Simulation summary

BeGeSb$_{2}$ (I$\bar{4}$2d, no. 122)
functional: HSE
calculated electronic band gap: 0.5 eV

NiIrGa2 (P21)
functional: r2SCAN+rVV10
calculated electronic band gap: 0.0 eV

La3BiSe3 (R3c)
functional: r2SCAN+rVV10
calculated electronic band gap: 0.7 eV

Mg12Cd5Zn12GeSe30 (Cm)
functional: HSEsol
calculated electronic band gap: 1.5 eV

HfNiH3 (R-3c)
functional: r²SCAN
calculated electronic band gap: 0.0 eV

BeZnAsI (Cc)
functional: HSE
calculated electronic band gap: 2.8 eV

Lu$_{2}$PtGa (Fm$\bar{3}$m, no. 225)
functional: r²SCAN
calculated electronic band gap: 0.0 eV

Sr$_{2}$ZnO$_{2}$Se (R3m, no. 160)
functional: HSE
calculated electronic band gap: 3.4 eV

Ba$_{2}$BiO$_{2}$(PO$_{4}$) (Cmc2$_{1}$, no. 36)
functional: r²SCAN
calculated electronic band gap: 3.4 eV

Cs2Ba2SrO4 (P3m1)
functional: HSE
calculated electronic band gap: 2.4 eV

ZnBeSe$_{2}$ (I$\bar{4}$2d, no. 122)
functional: r2SCAN+rVV10
calculated electronic band gap: 3.1 eV

gamma-Bi$_{2}$Sn$_{2}$O$_{7}$
functional: HSE
calculated electronic band gap: 3.8 eV
observed: Bi2Sn2O7 (phase not stated): optical gap 2.75 eV (Tauc plot, hydrothermal powder, UV-vis diffuse reflectance)